a-Si3N4 with an areal density of 4.3 per nm² for NH2 and 4.3 per nm² for NH, reaction [C2H3O2]* + HfI4 → I* + [C2H3O2]HfI3 at a full inhibitor layer of acetic acid (bound by AcOH + NH2* → C2H3O2* + NH3; 4.3 per nm²), less one molecule per cell,, 10 Pa gas pressure, 1.16 nm² cell; transition-state theory on r2SCAN+rVV10 (remark: not checked against measurements; its edge-sharing tetrahedra may be unusually reactive; one patch of a glass that a learned potential made; the slab has a lower form; with estimated vibrations); log10 of the net turnover frequency in s⁻¹ at 150 °C, neglecting competing reactions -18.2; log10 of the net turnover frequency in s⁻¹ at 250 °C, neglecting competing reactions -12.2; log10 of the net turnover frequency in s⁻¹ at 350 °C, neglecting competing reactions -8.3
amorphous SiO2 film surface with an areal OH density of 4.1/nm², reaction O-H* + Hf(NMe2)4 → O-Hf(NMe2)3* + HNMe2 (Hf(NMe2)4 = tetrakis(dimethylamido)hafnium) at a full inhibitor layer of benzotriazole (bound by benzotriazole + OH* → C6H4N3* + H2O; 2.1 per nm²), 10 Pa gas pressure, 1.45 nm² cell; transition-state theory on ωB97M-V//r2SCAN+rVV10 (remark: not checked against measurements; one patch of a glass that a learned potential made; the slab has a lower form; with estimated vibrations); log10 of the net turnover frequency in s⁻¹ at 150 °C, neglecting competing reactions 1.8; log10 of the net turnover frequency in s⁻¹ at 250 °C, neglecting competing reactions 0.5; log10 of the net turnover frequency in s⁻¹ at 350 °C, neglecting competing reactions -0.3
bare Ru(0001), reaction Ru(PhEt)(Et-chd) → Ru(PhEt)* + Et-chd* (Ru(PhEt)(Et-chd) = (1-ethyl-1,4-cyclohexadiene)(ethylbenzene)ruthenium) at a full inhibitor layer of bis(dimethylamino)dimethylsilane (bound by SiMe2(NMe2)2 → SiC6H17N2* + ½ H2; 1.9 per nm²), less one molecule per cell,, 1.57 nm² cell, gas at 10 Pa; transition-state theory on r2SCAN+rVV10 (remark: not checked against measurements; a by-product's leaving isn't counted; the product can fall back, so it assumes a further step that takes 1 s; with estimated vibrations); log10 of the net turnover frequency in s⁻¹ at 150 °C, neglecting competing reactions -0.7; log10 of the net turnover frequency in s⁻¹ at 250 °C, neglecting competing reactions -0.9; log10 of the net turnover frequency in s⁻¹ at 350 °C, neglecting competing reactions -1.1
bare W(110), reaction PhPO3H2 → C6H6O3P* + H* (by O-H scission; PhPO3H2 = phenylphosphonic acid), 1.13 nm² cell, gas at 10 Pa; transition-state theory on optB88-vdW//r2SCAN+rVV10 (remark: r2SCAN+rVV10 missed its lab check on sticking probabilities); log10 of the net turnover frequency in s⁻¹ at 150 °C, neglecting competing reactions 4.3; log10 of the net turnover frequency in s⁻¹ at 250 °C, neglecting competing reactions 4.3; log10 of the net turnover frequency in s⁻¹ at 350 °C, neglecting competing reactions 4.2; log10 of the net turnover frequency in s⁻¹ at 450 °C, neglecting competing reactions 4.2
amorphous Al2O3 with 7.2 OH per nm², reaction O-H* + SiH3(nBu) → O-SiH2(nBu)* + H2 (SiH3(nBu) = butylsilane), 1.11 nm² cell, gas at 10 Pa; transition-state theory on ωB97M-V//r2SCAN+rVV10 (remark: r2SCAN+rVV10 missed its lab check on sticking probabilities; a higher saddle may lie on the way; includes a surface proton's move; one patch of a glass that a learned potential made; the slab has a lower form); log10 of the net turnover frequency in s⁻¹ at 150 °C, neglecting competing reactions -4.9; log10 of the net turnover frequency in s⁻¹ at 250 °C, neglecting competing reactions -4.4; log10 of the net turnover frequency in s⁻¹ at 350 °C, neglecting competing reactions -4.1; log10 of the net turnover frequency in s⁻¹ at 450 °C, neglecting competing reactions -3.8
amorphous HfO2 with 6.7 OH per nm², reaction O-[C3H9Si]* + Hf(NEtMe)4 → O-Hf(NEtMe)3* + [C3H9Si]NEtMe (Hf(NEtMe)4 = tetrakis(ethylmethylamido)hafnium) at a full inhibitor layer of (dimethylamino)trimethylsilane (bound by SiMe3(NMe2) + H* → SiC3H9* + C2H7N; 2.5 per nm²), 1.19 nm² cell, gas at 10 Pa; transition-state theory on r2SCAN+rVV10 (remark: not checked against measurements; one patch of a glass that a learned potential made; with estimated vibrations); log10 of the net turnover frequency in s⁻¹ at 150 °C, neglecting competing reactions -31.7; log10 of the net turnover frequency in s⁻¹ at 250 °C, neglecting competing reactions -26.4; log10 of the net turnover frequency in s⁻¹ at 350 °C, neglecting competing reactions -22.8